At the r2SCAN+rVV10 level, monoclinic In3Tl2Br5 (space group C2/m) shows an electron effective mass me* at 11° from a of 0.30 m₀ and an effective electron mass m*e (⊥ to that direction) of 0.31 m₀.
At the r2SCAN+rVV10 level, C19H14N4OS (space group P-1) shows a conduction-band effective mass at 2° to the b direction of 2.3 m₀ and an electron effective mass me* at 6° from the (001) normal of 26 m₀.